the 180° domain wall on (100) in tetragonal BaTiO3, at -0.5% biaxial strain across the polar axis | r²SCAN (remark: the same calculation in r2SCAN+rVV10 missed its lab check) | tanh-profile domain wall width, 2ξ 2.2 Å